First-principles data

crystal	space group	case	method	remark	highest zone-center phonon [cm-1]
Be1 Cd1 Se5 Zn3	Imm2, #44	-	r²SCAN	without LO-TO splitting	496
IrAgCu2	P4/mmm	-	r²SCAN	without LO-TO splitting	222
Nb1 O6 Pb2 Ti1	P4/mmm, #123	+2% (001) biaxial strain	CHGNet 0.3.0 (machine-learned potential)	without LO-TO splitting	480
Ge2 Si1 Sn5	Cmm2, #35	-3% (001) biaxial strain	GFN1-xTB (tight binding)	doubtful: it relaxed to a cell whose proportions differ from the given one's by over 8%; without LO-TO splitting	395